optB88-vdW//rev-vdW-DF2 gives the reaction SiF3CH3* → CH3* + SiF3* on Si-terminated Mo5Si3(110) (remark: not checked against measurements) an energy of reaction with all species adsorbed separately of -0.33 eV. rev-vdW-DF2 predicts that Al(CH3)BrCl* → Al(CH3)Br* + Cl* over the clean Al-terminated D023-ZrAl3(110) surface (remark: this method puts whole depositions too far uphill) has an energy of reaction with all species adsorbed separately of -0.01 eV. r²SCAN+rVV10//rev-vdW-DF2 predicts that the dissociation of adsorbed SiBr2Cl2 into adsorbed SiBrCl2 and Br on Mo/Si-terminated tetragonal MoSi2(110) (remark: not checked against measurements) has an energy of reaction with all species adsorbed separately of -0.53 eV. ωB97M-V//r²SCAN+rVV10 gives the reaction SiCl4(g) + H* → SiCl3* + HCl(g) (exchange with a surface group; the two bonds swap partners) at a surface Ge atom on hydrogen-covered germanium (001) 2×1 surface (surface cell area 2.56 nm²) (remark: not checked against measurements) a reaction energy after desorption of the gaseous product, relative to the separated reactants of 0.21 eV.